Q: What does DFT (PBEsol) give for GeSi3O8 (Immm, orthorhombic) (-4.5% [010] uniaxial strain) (remark: doubtful)?
A: The energy relative to the unstrained cell is 31.16 meV/atom.

Q: What does DFT (PBE) give for Co4Pd (Cmcm)?
A: The longest distance from Co to its first shell of neighbours is 2.974 Å.

Q: What does hybrid DFT (HSE06) give for BaSrTi2O6 (BST50) (P4/mmm, tetragonal) (ordered P4/mmm structure with 67% unlike-atom pairs) (remark: doubtful: it includes the strain energy of another functional's geometry)?
A: The energy relative to the Fm-3m order is -3.232 meV/atom.

Task: estimate the DFT (r2SCAN) result for Ba2RuTaO6 (P4/mmm, tetragonal) (remark: doubtful).
Answer: density of states within about 0.2 eV of the Fermi level 0.195 states/eV per atom and spin polarisation near the Fermi level -79.28 %